DFT results

Mn guest atoms at the symmetric (10-13)[1-210] tilt boundary of hcp Ru, substitutional at Ru site, 2.25 solute atoms/nm² | DFT (PBEsol) | local magnetic moment on the Mn solute: 2.23 μ_B
Mn at the Σ3 (111)[1-10] STGB of Mo (bcc), substitutional at Mo site, 5.82 solute atoms/nm² | DFT (PBEsol) (remark: the functionals differ on the solute's moment) | local magnetic moment on the Mn solute: 0.00 μ_B
Mn at the Σ7 (321) symmetric tilt boundary with a [-111] tilt axis in fcc iridium, substitutional at Ir site, 3.62 solute atoms/nm² | DFT (PBEsol) | local magnetic moment on the Mn solute: 2.76 μ_B
Mn in the Σ = 5 (310) symmetric tilt boundary of fcc Cu, tilt axis [001], substitutional at Cu site, 4.95 solute atoms/nm² | DFT-LDA | local magnetic moment on the Mn solute: 3.73 μ_B
CsCl-type NiAl Σ3 (112)[1-10] symmetric tilt boundary with Mn replacing Al, with 2.49 solute atoms per square nanometre | DFT (PBEsol) | local magnetic moment on the Mn solute: 3.21 μ_B
CsCl-type RuAl Σ3 (111)[1-10] symmetric tilt boundary with Mn replacing Ru, with 3.24 solute atoms per square nanometre | DFT-LDA | local magnetic moment on the Mn solute: 2.19 μ_B
Mn at the Σ5(001) twist GB in fcc Rh, substitutional at Rh site, 1.38 solute atoms/nm² | DFT-LDA | local magnetic moment on the Mn solute: 3.35 μ_B
C11b MoSi2 (112)[1-10] symmetric tilt GB with Mn on Mo sites, with 1.22 solute atoms per square nanometre | DFT-LDA (remark: the functionals differ on the solute's moment) | local magnetic moment on the Mn solute: 0.00 μ_B